Computed values

Crystal; Symmetry; Case; Method; Remark; Result; lab value
URh2Ge2; P4/nmm; (100) surface, 8.3 Å film; rev-vdW-DF2; not the ground state; theoretical bandgap 0.00 eV; bulk URh2Ge2 (phase not stated): band gap = 0 eV (a metal, no gap)
orthorhombic Ba2CuO3 (barium copper oxide); Immm; (100) surface plane, slab thickness = 9.4 Å; HSE06; doubtful: it includes the strain energy of another functional's geometry; specific surface energy 1.23 J/m2; -
tetragonal intermetallic AuAgIn(110) surface; I4mm; slab thickness = 15.2 Å; r²SCAN+SOC; -; work function Φ 4.50 eV; -
wolframite-type magnesium molybdate(110) surface; -; slab thickness = 3.6 Å; HSE06; -; specific surface energy 0.47 J/m2; -
orthorhombic ScTiN (scandium titanium nitride); Pnma; point defect V_N[0], vs. pure elements, 24 atoms/cell; HSE06; doubtful: it includes the strain energy of another functional's geometry; defect formation enthalpy ΔHf 4.64 eV; -
orthorhombic BaMg2O3 (barium magnesium oxide); Immm; -; r2SCAN; -; E_f -2.86 eV/atom; -
fluorite-type In2Au; -; point defect Ga_In, 1 out of 16; r²SCAN+SOC; doubtful; average DOS within approximately ±0.4 eV of the Fermi level 0.295 states/eV per atom; -
ScTa2Ga4; -; (101) film, about 13 Å thick (on the ordered crystal's own axes), with In for the outermost Ga; HLE17; -; average DOS within approximately ±0.2 eV of the Fermi level 0.742 states/eV per atom; -
hexagonal intermetallic Fe2Co(11-20) surface; P-6m2; slab thickness = 7.3 Å; HSEsol; doubtful: the cells may differ in a second way, such as a distortion that only some of them made, so their differences needn't come from the stated change; work function Φ 3.84 eV; -
Zr2AlN; R-3m; -; r2SCAN; -; "lattice parameter a 3.237 Å; unit-cell parameter c 21.71 Å; density 5.651 g/cm^3; mean nearest-neighbor separation 2.448 Å; closest atom–atom distance 2.267 Å"; -
orthorhombic AlMgNO; Pca21; point defect Ga_Al, Ga doping level: 12.5%; HSE06; -; "theoretical max. energy gap near EF 4.226 eV; theoretical HOMO-LUMO energy gap ΔEHL 4.226 eV"; -
Zr4SnC2Se; P-6m2; (11-20) surface, 6.8 Å film; r2SCAN; -; "mean nearest-neighbor separation 2.374 Å; separation of the film's two opposite outermost atomic planes 5.982 Å; closest atom–atom distance 2.176 Å"; -